{"formula": "ScFe2GeC", "sg": "Cmcm", "xc": "r2SCAN", "enthalpy of formation [eV atom⁻¹]": -0.31}
{"formula": "monoclinic Al6 Ca2 Zn1", "sg": "C2/m, no. 12", "xc": "r2SCAN", "enthalpy of formation [eV atom⁻¹]": -0.21}
{"formula": "ZnGa2GeN4", "sg": "I-42m", "xc": "r2SCAN", "enthalpy of formation [eV atom⁻¹]": -0.49}
{"formula": "C10H10Cl2", "sg": "P21", "xc": "r2SCAN+rVV10", "enthalpy of formation [eV atom⁻¹]": -0.12}
{"formula": "monoclinic Ac2 Bi1 K3 O6", "sg": "C2/m, no. 12", "xc": "r2SCAN", "enthalpy of formation [eV atom⁻¹]": -2.33}
{"formula": "monoclinic C12H15IO6", "sg": "P21, no. 4", "xc": "r2SCAN+rVV10", "enthalpy of formation [eV atom⁻¹]": -0.36}
{"formula": "rhombohedral Bi2 Ca1 O6 Zr1", "sg": "R3, no. 146", "xc": "r2SCAN", "enthalpy of formation [eV atom⁻¹]": -2.39}
{"formula": "N2S3O5", "sg": "P21/c", "xc": "r2SCAN+rVV10", "enthalpy of formation [eV atom⁻¹]": -0.60}
{"formula": "orthorhombic Ce2 Hf1 N5 V1", "sg": "Cmc21, no. 36", "xc": "r2SCAN", "enthalpy of formation [eV atom⁻¹]": -1.62}
{"formula": "hexagonal Ge1 Pd1 Sc1", "sg": "P-6m2, no. 187", "xc": "r2SCAN", "enthalpy of formation [eV atom⁻¹]": -0.93}
{"formula": "monoclinic ordered PuBr1.5Cl0.5", "sg": "C2/m, no. 12", "xc": "r2SCAN+U", "enthalpy of formation [eV atom⁻¹]": -2.01}
{"formula": "cubic Au2 In1 Pd1", "sg": "F-43m, no. 216", "xc": "r2SCAN", "enthalpy of formation [eV atom⁻¹]": -0.28}
{"formula": "tetragonal Ca2 Cu3 Ga4 Pd1", "sg": "P-4m2, no. 115", "xc": "r2SCAN", "enthalpy of formation [eV atom⁻¹]": -0.44}
{"formula": "orthorhombic Ag1 Br5 Ge1 K2", "sg": "Cmc21, no. 36", "xc": "r2SCAN+rVV10", "enthalpy of formation [eV atom⁻¹]": -1.16}
{"formula": "trigonal Ag1 Br8 Mn2 Tl1", "sg": "P-3, no. 147", "xc": "r2SCAN+U+rVV10", "enthalpy of formation [eV atom⁻¹]": -0.77}
{"formula": "Nb8V2W", "sg": "C2/m", "xc": "r2SCAN", "enthalpy of formation [eV atom⁻¹]": 0.02}
{"formula": "tetragonal Cu5 Fe1 Pd4", "sg": "P4/mmm, no. 123", "xc": "r2SCAN", "enthalpy of formation [eV atom⁻¹]": -0.07}
{"formula": "orthorhombic Pt3 Sr2", "sg": "Cmce, no. 64", "xc": "r2SCAN", "enthalpy of formation [eV atom⁻¹]": -0.94}
{"formula": "monoclinic F6 In1 Pd1 Rb1", "sg": "C2, no. 5", "xc": "r2SCAN", "enthalpy of formation [eV atom⁻¹]": -2.34}
{"formula": "monoclinic Br3 Eu5 O10 Se2", "sg": "C2/m, no. 12", "xc": "r2SCAN", "enthalpy of formation [eV atom⁻¹]": -2.33}
{"formula": "monoclinic Mg1 Pd1 Zn3", "sg": "P21/m, no. 11", "xc": "r2SCAN", "enthalpy of formation [eV atom⁻¹]": -0.31}
{"formula": "orthorhombic Ag5 Ca2 Mg5", "sg": "Pmmm, no. 47", "xc": "r2SCAN", "enthalpy of formation [eV atom⁻¹]": -0.19}
{"formula": "triclinic C10H14CdN4O4", "sg": "P-1, no. 2", "xc": "r2SCAN+rVV10", "enthalpy of formation [eV atom⁻¹]": -0.34}
{"formula": "cubic F6 Fr2 Ga1 Tl1", "sg": "Fm-3m, no. 225", "xc": "r2SCAN", "enthalpy of formation [eV atom⁻¹]": -2.81}
{"formula": "VFe4Rh", "sg": "Cmmm", "xc": "r2SCAN", "enthalpy of formation [eV atom⁻¹]": -0.18}
{"formula": "tetragonal Al3 Cu1 La2 Pt4", "sg": "P-4m2, no. 115", "xc": "r2SCAN", "enthalpy of formation [eV atom⁻¹]": -1.06}
{"formula": "Ti5Ge", "sg": "Cmmm", "xc": "r2SCAN", "enthalpy of formation [eV atom⁻¹]": -0.27}
{"formula": "orthorhombic Ca1 Ga2 Zn5", "sg": "Immm, no. 71", "xc": "r2SCAN", "enthalpy of formation [eV atom⁻¹]": -0.24}
{"formula": "monoclinic Na5 O5 Ru1", "sg": "C2/m, no. 12", "xc": "r2SCAN", "enthalpy of formation [eV atom⁻¹]": -1.47}
{"formula": "CdPa2PuO8", "sg": "I-4m2", "xc": "r2SCAN", "enthalpy of formation [eV atom⁻¹]": -3.39}
{"formula": "orthorhombic Ce1 Si1 Tc1", "sg": "Pnma, no. 62", "xc": "r2SCAN", "enthalpy of formation [eV atom⁻¹]": -0.65}
{"formula": "orthorhombic N2 Si1 Sr1", "sg": "Pna21, no. 33", "xc": "r2SCAN", "enthalpy of formation [eV atom⁻¹]": -1.32}